Al at an interstitial site (Al_i) in hexagonal boron nitride was studied in G0W0@r2SCAN + r2SCAN+rVV10 relaxation energies (remark: a lower state may be missing; the host's gap may be too narrow; not converged with the cell's size; not checked against measurements), where its E(+1/0) - E_VBM equals 4.46 eV and its E(0/−1) - E_VBM equals 4.97 eV. H at an interstitial site (H_i) in rutile stannic oxide was studied in r2SCAN with HSE06 band edges + a hydrogenic model with r2SCAN's band mass (remark: the host's gap may be too narrow), where its E(+1/0) - E_VBM equals 2.83 eV and its E_CBM - E(+1/0) equals 0.02 eV. Within rev-vdW-DF2, free-standing 1T-PtSe2 monolayer with Sn at the Se site (remark: such values missed their lab check) is found to have an E(+1/0) - E_VBM of 0.17 eV, an E_CBM - E(+1/0) of 1.13 eV, an ε(+1/0) − E_vac of -5.69 eV, an E(0/−1) - E_VBM of 0.98 eV, an E_CBM - E(0/−1) of 0.32 eV and an ε(0/-1) − E_vac of -4.88 eV. Within DD-RSH-CAM, a Li substitutional on W (Li_W) in tungstenite (tungsten disulphide) (P63/mmc) is found to have an E(0/−1) - E_VBM of 0.26 eV, an E_CBM - E(0/−1) of 1.36 eV, an E(−1/−2) - E_VBM of 1.02 eV and an E_CBM - E(−1/−2) of 0.60 eV. Au on Zr's site in HfZrO4 (P21) (an ordered alloy) was studied in DD-RSH-CAM (remark: spin-orbit coupling matters here, and is left out; less sure for a partly filled d or f shell), where its E(−2/−3) - E_VBM equals 4.08 eV and its E_CBM - E(−2/−3) equals 2.66 eV. Within dielectric-dependent range-separated hybrid r2SCAN, C_Se substitutional impurity in free-standing monolayer SnSe with a puckered honeycomb lattice (remark: one charge is never the lowest in HSE06 (negative U); such values missed their lab check) is found to have an E(0/−1) - E_VBM of 1.08 eV, an E_CBM - E(0/−1) of 1.11 eV and an ε(0/-1) − E_vac of -4.00 eV. A Ca substitutional on Al (Ca_Al) in sapphire (aluminum oxide) (spin-polarized, total moment 3 μB at charge state +2 and 2 μB at charge state +1) was studied in DFT-HSE06 (remark: the spin is unsure), where its E(+2/+1) - E_VBM equals 0.28 eV and its E_CBM - E(+2/+1) equals 7.83 eV. A P substitutional on N (P_N) in beta-silicon nitride (P63/m) (6h Wyckoff site, 3 Si neighbours, mean distance 1.74 Å) was studied in DD-RSH-CAM, where its E(+1/0) - E_VBM equals 1.51 eV, its E_CBM - E(+1/0) equals 5.37 eV, its E(0/−2) - E_VBM equals 5.73 eV and its E_CBM - E(0/−2) equals 1.15 eV. A Ca substitutional on Ga (Ca_Ga) in hexagonal gallium(III) nitride was studied in r2SCAN with HSE06 band edges + a polaron self-interaction correction (remark: may be too deep; the host's gap may be too narrow; this method missed its lab check), where its E(0/−1) - E_VBM equals 0.74 eV and its E_CBM - E(0/−1) equals 2.48 eV. As measured, GaN (P63mc) has a defect level above the valence band of 169 meV (for Ca, acceptor, ion-implanted, approximate) and a defect level above the valence band of 0.5 eV (for Ca, acceptor, -/0 transition, Ga site, photoluminescence). Within HSEsol, H at an interstitial site complexed with a Zn vacancy (H_i–V_Zn) in wurtzite zinc(II) oxide (P63mc) (global-minimum configuration found for each charge state) (remark: not checked against measurements) is found to have an E(0/−1) - E_VBM of 0.58 eV, a pressure coefficient of ε(0/-1) − EV of -12 meV/GPa and a shift per unit pressure of the (0/-1) trap depth measured from the conduction band edge, EC − ET of 26 meV/GPa. Within DD-RSH-CAM + a hydrogenic model with r2SCAN's band mass, Na at an interstitial site (Na_i) in wurtzite cadmium selenide (P63mc) (remark: a lower state may be missing; spin-orbit coupling matters here, and is left out; this method missed its lab check) is found to have an E(+1/0) - E_VBM of 2.09 eV and an E_CBM - E(+1/0) of 0.02 eV. Within r2SCAN+rVV10+SOC, O on an outer site of N in free-standing monolayer MoSi2N4 (remark: a shallow level, mostly set by the cell's size; depends on the cell's size; such values missed their lab check) is found to have an E(+1/0) - E_VBM of 1.56 eV, an E_CBM - E(+1/0) of 0.35 eV and an ε(+1/0) − E_vac of -3.92 eV. Mn on Ga's site in beta-Ga2O3 (C2/m) (in its lowest form at each charge) was studied in DD-r2SCAN (remark: not checked against measurements), where its E(+1/0) - E_VBM equals 2.62 eV, its pressure coefficient of ε(+1/0) − EV equals 26 meV/GPa and its shift per unit pressure of the (+1/0) trap depth measured from the conduction band edge, EC − ET equals 19 meV/GPa. Within r2SCAN with HSE06 band edges + a hydrogenic model with r2SCAN's band mass, a Si substitutional on In (Si_In) in ordered In0.125Al0.875N (Cm) (alloy with ordered site occupancies) (remark: the host's gap may be too narrow; this method missed its lab check) is found to have an E(+1/0) - E_VBM of 4.48 eV and an E_CBM - E(+1/0) of 0.05 eV. Interstitial Zn in 1T-HfS2 (P-3m1) was studied in HSE06 + a hydrogenic model with r2SCAN's band mass (remark: a lower state may be missing; this method missed its lab check), where its E(+2/+1) - E_VBM equals 1.74 eV, its E_CBM - E(+2/+1) equals 0.10 eV, its E(+1/0) - E_VBM equals 1.81 eV and its E_CBM - E(+1/0) equals 0.02 eV. A C substitutional on As (C_As) in B3 aluminum arsenide was studied in DD-RSH-CAM + a hydrogenic model with r2SCAN's band mass (remark: this method missed its lab check), where its E(0/−1) - E_VBM equals 0.10 eV and its E_CBM - E(0/−1) equals 2.14 eV. An O substitutional on C complexed with an O substitutional on C (O_C–O_C) in β-silicon carbide (global-minimum configuration found for each charge state) was studied in DFT-HSE06 (remark: the pair may not be bound; not checked against measurements), where its E(+4/+2) - E_VBM equals 0.70 eV, its pressure coefficient of ε(+4/+2) − EV equals 6 meV/GPa and its shift per unit pressure of the (+4/+2) trap depth measured from the conduction band edge, EC − ET equals -8 meV/GPa. Within DD-RSH-CAM, a Ru substitutional on Mo (Ru_Mo) in 2H-molybdenum disulphide (remark: less sure for a partly filled d or f shell) is found to have an E(+1/0) - E_VBM of 0.35 eV and an E_CBM - E(+1/0) of 1.12 eV. Within rev-vdW-DF2, free-standing 1T-PtS2 monolayer with Ru at the Pt site (remark: such values missed their lab check) is found to have an E(−1/−2) - E_VBM of 2.33 eV, an E_CBM - E(−1/−2) of -0.57 eV and an ε(-1/-2) − E_vac of -4.24 eV. Within DFT-r2SCAN, H at an interstitial site complexed with a Zr substitutional on Hf (H_i–Zr_Hf) in monoclinic hafnia (spin-polarized, total moment 0 μB at charge state +1 and 1 μB at charge state 0) (remark: one charge is never the lowest (negative U); this method missed its lab check) is found to have an E(+1/0) - E_VBM of 4.31 eV and an E_CBM - E(+1/0) of 0.28 eV. Within r2SCAN+rVV10 with HSE06 band edges, P on In's site in zinc-blende InSb (F-43m) (remark: an unsure finite-size correction; a charge may not be stable; a lower state may be missing; spin-orbit coupling matters here, and is left out; this method missed its lab check) is found to have an E(+2/+1) - E_VBM of 0.10 eV and an E_CBM - E(+2/+1) of 0.26 eV. Cl on O's site in cubic Y2O3 (Ia-3) (in its lowest form at each charge) was studied in DD-r2SCAN (remark: not checked against measurements), where its E(+1/0) - E_VBM equals 5.64 eV, its pressure coefficient of ε(+1/0) − EV equals 14 meV/GPa and its shift per unit pressure of the (+1/0) trap depth measured from the conduction band edge, EC − ET equals 15 meV/GPa. Within dielectric-dependent range-separated hybrid r2SCAN, Fe on Mo's site in free-standing monolayer 2H-MoSe2 (remark: such values missed their lab check) is found to have an E(+2/+1) - E_VBM of -0.08 eV, an E_CBM - E(+2/+1) of 2.52 eV, an ε(+2/+1) − E_vac of -6.07 eV, an E(+1/0) - E_VBM of 0.69 eV, an E_CBM - E(+1/0) of 1.75 eV and an ε(+1/0) − E_vac of -5.30 eV. Within r2SCAN with HSE06 band edges, Ni at an interstitial site (Ni_i) in wurtzite aluminum nitride (P63mc) (remark: a lower state may be missing; less sure for a partly filled d or f shell; a charge may not be stable; the host's gap may be too narrow) is found to have an E(0/−2) - E_VBM of 5.53 eV and an E_CBM - E(0/−2) of 0.07 eV.